DFT results

| Crystal | Symmetry | System | Functional | ΔE relative to the P31m configuration [meV/atom] |
|---|---|---|---|---|
| Cu3AlGa2Te6 | Cm, No. 8 | Cm site ordering, fraction of unlike pairs = 33% | PET-MAD-S 1.6 (machine-learned potential) | 5.035 |